Q: What does LAK on r²SCAN geometries give for an O atom (bonded to 4 In at 2.16 to 2.41 Å) in low-density a-InGaZnO₄ (ρ = 5.53 g/cm³) (defect-free, melt-quenched sample 2) (remark: such values missed their lab check; a learned potential made the glass)?
A: The ¹⁷O quadrupole coupling C_Q (eQV_zz/h) is -1.64 MHz.

Q: What does HSE06 ΔSCF on r²SCAN+rVV10 geometries give for an N atom (in C2H7AlN; bonded to 2 H and Al; accepting 3 H bonds from N) of the adsorbed product of the step N-AlEt2* + NH3 → N-AlEt(NH2)* + C2H6 (earlier: AlEt3 monomer binds at N-H and loses Et as C2H6) on β-Si3N4(0001) with 6.0 NH2 and 6.0 NH per nm² (coverage 0.67 per nm²) (remark: not checked against measurements; the product may have lower forms)?
A: The N 1s chemical shift referenced to the nitrogen atom bonded to 3 H in the free NH₃ molecule is -3.82 eV.